Computed values

compound & space group & system & functional & remark & result & lab value \\
\hline
K₂MgCdP₂ (potassium magnesium cadmium phosphide) & P4̄m2 & - & DFT-HSE06 & - & computed band-gap energy 1.76 eV & - \\
Pd₂B (palladium boride) & Pnnm & +2% uniaxial strain along [001] & HSEsol & - & mean density of states in a window of roughly ±0.2 eV centred on E_F 0.205 states/eV per atom; strain energy per atom 2.587 meV per atom; longitudinal stress in uniaxial tension (+) or compression (−) 3.184 GPa & - \\
B3N2P & Imm2 & -1.5% biaxial strain in the (100) plane, other dimensions held & DFT-r2SCAN & - & mean NN distance 1.623 Å; minimum first-shell coordination distance d_min of B 1.574 Å; maximum first-shell B–neighbour separation r_max 1.657 Å & - \\
ScAlN₂ (scandium aluminum nitride) & C2/m & - & DFT (LDA) & - & computed band-gap energy 1.39 eV & - \\
Mn5Pd & P4/mmm & - & PBEsol+SOC & doubtful & mean density of states in a window of roughly ±0.2 eV centred on E_F 1.326 states/eV per atom; max. atomic spin moment m_s 2.032 μB; highest atom-resolved orbital moment m_L in absolute value 0.017 μB & - \\
KCd2InTeSe3 & Cm & - & DFT-PBEsol & - & S-wave velocity of the polycrystalline material 1.286 km s⁻¹; Debye temperature Θ_D from the average sound velocity 136.0 K & - \\
Ta-Nb-Au compound TaNbAu₃ & Cmcm & - & PET-OMAD-S (machine-learned potential) & - & ΔE_f -0.15 eV/atom & - \\
Mg₄ZnCdS₆ (magnesium zinc cadmium sulfide) & C2/m & at 5 GPa & DD-RSH-CAM & - & computed band-gap energy 3.27 eV & - \\
Na₂PbCl₄ (sodium lead chloride) & Cmmm & - & PET-OMAD-S (machine-learned potential) & - & incompressibility 14 GPa & - \\
ScSr₂SbO₆ & C2/m & - & DFT-PBEsol & - & effective mass of electrons 0.59 mₑ & - \\
PtAu2Zn & P4/mmm & - & AM05 & - & mean density of states in a window of roughly ±0.2 eV centred on E_F 0.166 states/eV per atom; mean Fermi speed 7.710 10⁵ m/s & - \\
ScNbCo4 & F-43m & - & DFT-PBEsol & - & computed band-gap energy 0.00 eV & - \\
zinc blende AlAs & - & +3% uniaxial strain along [110], other dimensions held & DFT-r2SCAN & - & computed E_g^dir 2.258 eV & unstrained AlAs (F-43m): smallest direct gap = 3.02 eV (298 K, at zone centre) \\
NiCoPd₂Ca₂P₄ & C222 & - & PBEsol+DMFT & - & largest long-lived d-shell local moment in the paramagnetic state 0.703 μB; maximum short-time (τ = 0) d-shell moment 1.493 μB; quasi-particle mass in units of the bare band mass 1.778 & - \\
BaN₆ (barium nitride) & P2₁/m & - & r²SCAN+SOC & - & average volume per atom 16.2 A^3/atom & - \\
B3As2N & Cmc21 & - & GFN1-xTB (tight binding) & - & effective mass of electrons 0.34 mₑ & - \\
Pd-Ga compound PdGa & Pm3̄m & - & HISS & - & computed band-gap energy 0.00 eV & - \\
Sn3SiGe4 & Cm & at 2 GPa & DFT-r2SCAN & - & maximum first-shell Ge–neighbour separation r_max 2.629 Å; relative volume change -3.196 % & - \\
YRu₂P₂ (yttrium ruthenium phosphide) & I4/mmm & - & HSEsol & - & computed band-gap energy 0.00 eV & - \\
wolframite-type TaScO₄ & - & +2% uniaxial strain along [100], other dimensions held & DFT-r2SCAN & - & ε(0) 23.7 & - \\
TiS₂ (titanium sulfide) & P4₂/mnm & - & optB86b-vdW & - & lowest optical phonon frequency at Γ (imaginary shown as negative) 39.19 cm⁻¹ & - \\
Sn2Hg2SeTe3 & R3m & - & DFT-HSE06 & - & mean density of states in a window of roughly ±0.2 eV centred on E_F 0.313 states/eV per atom & - \\
KAg₂VO₄ (potassium silver vanadium oxide) & I4̄2m & at 2.5 GPa & DFT-PBEsol & doubtful & mean high-frequency relative permittivity 5.654; n_∞ (orientational average) 2.378 & - \\
NaHgSbS4 & I-4 & - & GW (G₀W₀@HSE06) & - & computed E_g^dir 3.425 eV & - \\
In₃GaAl₂N₆ (indium gallium aluminum nitride) & P3m1 & - & optPBE-vdW & - & S-wave velocity of the polycrystalline material 3.558 km s⁻¹; Debye temperature Θ_D from the average sound velocity 495.4 K & - \\
Sr-Ru-Ga compound Sr₂RuGa & R3m & at 1.5 GPa & DFT-r2SCAN & - & lowest optical phonon frequency at Γ (imaginary shown as negative) 74.81 cm⁻¹ & - \\
In₂CdSiN₄ & I4̄2m & - & DSH & - & computed E_g^dir 2.232 eV & - \\
IrRuGeSi & Cmmm & - & r²SCAN+SOC & doubtful: it includes the strain energy of another functional's geometry & ΔE_f -0.27 eV/atom & - \\
Zr-Nb-Mo-Cu compound ZrNbMoCu & F4̄3m & - & SCAN & - & average volume per atom 16.8 A^3/atom & - \\
ZnRhF₆ (zinc rhodium fluoride) & R3̄ & +2.4% biaxial strain in the (0001) plane & DFT-PBEsol & without LO-TO splitting & maximum zone-center phonon frequency (no LO-TO splitting) 599 cm⁻¹ & - \\
Ba-Pt-Ga compound Ba₂PtGa & R3m & - & DFT-HSE06 & - & lowest optical phonon frequency at Γ (imaginary shown as negative) 42.27 cm⁻¹ & - \\
cubic TaC & - & -1.5% uniaxial strain along [111] & DFT-r2SCAN & - & lowest optical phonon frequency at Γ (imaginary shown as negative) 545.0 cm⁻¹ & - \\